Within DFT (r2SCAN), Ni31Ge6Si6 (P3) is found to have a mass density of 8.50 g cm⁻³, an E_hull (compound itself excluded from the hull) of 14 meV per atom, an atomisation energy per atom of 4.90 eV atom⁻¹ and a density of states at the Fermi level of 0.61 per eV per atom.
TlTeF5 (Pbcm) was studied in DFT (r2SCAN), where its mass density equals 5.37 g cm⁻³, its E_hull (compound itself excluded from the hull) equals 5 meV per atom and its atomisation energy per atom equals 3.47 eV atom⁻¹.
Within DFT (r2SCAN), KLi5Nb6O12 (P-6m2) is found to have a mass density of 5.68 g cm⁻³, an E_hull (compound itself excluded from the hull) of 9 meV per atom and an atomisation energy per atom of 5.95 eV atom⁻¹.
CsLi3Pt6 (P-62m) was studied in DFT (r2SCAN), where its mass density equals 11.20 g cm⁻³, its E_hull (compound itself excluded from the hull) equals 3 meV per atom and its density of states at the Fermi level equals 0.29 per eV per atom.